First-principles data

According to r2SCAN meta-GGA, Pt2Au4GaSn5 intermetallic (space group P1) (pair in the far arrangement) has a shortest Ga–Ga distance of 5.446 Å.
According to r2SCAN meta-GGA, the Al_Ge defect (site 1 of 3) in Sn5Ge3Si4 (space group P3m1) (site fraction 1/9) has a theoretical occupied-unoccupied gap of 0.000 eV.
According to r2SCAN meta-GGA, the neutral Pd_Cu defect in Pd6NiCu intermetallic (space group C2/m) (32-site supercell) has a density of states within about 0.4 eV of the Fermi energy of 1.074 states/eV per atom, a spin polarization near the Fermi level of -34.45 %, a total spin moment ms of the cell of 11.32 μ_B and a maximum local spin moment of 1.216 μ_B.
At the DFT (PBEsol) level, a neutral Zr vacancy in Zr4CoNi (space group I422) (24-atom cell) shows a density of states within about 0.4 eV of the Fermi energy of 1.181 states/eV per atom.
According to EAM (force field), W3Ta2MoAl2 intermetallic (space group Pm) has a compression modulus of 234 GPa.
At the HSE06 hybrid DFT level, the (11-20) surface of Pt6Ba2GeAs (space group R-3m) (13.4 Å thick) (remark: doubtful: it includes the strain energy of another functional's geometry) shows a surface formation energy of 0.83 J m-2.
According to HSE06 hybrid DFT, the (100) surface of Zn2Cd3SeTe4 (space group I-4m2) (6.6 Å thick) has a theoretical VBM–CBM gap of 1.98 eV.
At the HISS level, BaMgO2 (barium magnesium oxide) (space group Pnma) shows a theoretical VBM–CBM gap of 5.48 eV.
At the r2SCAN meta-GGA level, the neutral Sn_Mn defect in TiMnIrSn intermetallic (space group F-43m) (32-site supercell) (remark: doubtful: the moment doesn't fit the electron count, so bands are partly filled on this k-mesh) shows a total spin moment ms of the cell of 19.74 μ_B and a maximum local spin moment of 3.337 μ_B.
At the r2SCAN meta-GGA level, a neutral Co vacancy in TaCo2Cu (space group P4/mmm) (32-atom cell) shows an average nearest-neighbor outward relaxation at the defect site of -0.010 Å and a maximum host-atom displacement Δr_max of 0.052 Å.
At the r2SCAN meta-GGA level, Pt substituting for Rh in Rh3Co (space group P63/mmc) (1 in 18) (remark: doubtful: two programs disagree under PBEsol) shows a density of states within about 0.4 eV of the Fermi energy of 0.965 states/eV per atom, a total spin moment ms of the cell of 23.44 μ_B and a maximum local spin moment of 2.267 μ_B.
According to DFT (PBEsol), the (010) surface of LaBiO3 (lanthanum bismuth oxide) (space group P2_1/c) (12.7 Å thick) (remark: doubtful: the cells may differ in a second way, such as a distortion that only some of them made, so their differences needn't come from the stated change) has a surface formation energy of 0.46 J m-2.
According to DFT (PBEsol), the (100) surface of Zr2Co2Cu (space group P4/mbm) (13.2 Å film) has a density of states within about 0.2 eV of the Fermi energy of 1.034 states/eV per atom.
According to HSE06+D3, a sheet of CdI2-type SiS2 (space group P-3m1) (2 layers) has a me* of 0.26 mₑ.
According to PET-OMat-S (machine-learned potential), the (010) surface of MnCr2WO8 (manganese chromium tungsten oxide) (space group Cmmm) (9.6 Å thick) (remark: not the ground state) has a surface formation energy of 0.56 J m-2.
According to r2SCAN meta-GGA, Ti6Al2O (titanium aluminum oxide) (space group P-3m1) has an a of 5.783 Å, a lattice parameter c of 4.674 Å, a density ρ of 4.380 g cm⁻³, a mean NN distance of 2.260 Å and a smallest interatomic separation of 2.098 Å.
At the DFT (PBEsol) level, the La_Ca defect (8-fold site) in Ca3RhZn3 intermetallic (space group P-1) (site fraction 1/12) shows a substitution energy of -0.34 eV.
At the HSE06 hybrid DFT level, the (100) surface of Na2ZnPH (space group P21/m) (6.0 Å film) shows a theoretical smallest valence-to-conduction band gap at the same k-point of 1.442 eV.
According to r2SCAN+rVV10, the neutral C_i defect in La2Pd5P2 (lanthanum palladium phosphide) (space group P4/mmm) (36-site supercell) has a density of states within about 0.4 eV of the Fermi energy of 0.324 states/eV per atom.
At the r2SCAN+rVV10 level, the Re_Cr defect in L12 Pt3Cr (site fraction 1/8) shows a density of states within about 0.4 eV of the Fermi energy of 0.986 states/eV per atom, a spin polarization near the Fermi level of 49.52 %, a total spin moment ms of the cell of 22.78 μ_B and a maximum local spin moment of 3.293 μ_B.
At the MGGAC level, the (0001) surface of Sc4Pd2Ag intermetallic (space group R-3m) (14.8 Å thick) shows a workfunction of 2.78 eV.
At the r2SCAN meta-GGA level, the (010) surface of Sc2Zr2O7 (scandium zirconium oxide) (space group C2/m) (8.9 Å thick) shows a surface formation energy of 1.15 J m-2.
According to DFT (PBEsol), the (010) surface of Sn5HgSe6 (tin mercury selenide) (space group C2/m) (6.3 Å thick) has a workfunction of 4.38 eV.
At the HSE06 hybrid DFT level, the (001) surface of HfCu2SSe2 (space group C2/m) (13.3 Å thick) shows a theoretical VBM–CBM gap of 1.44 eV.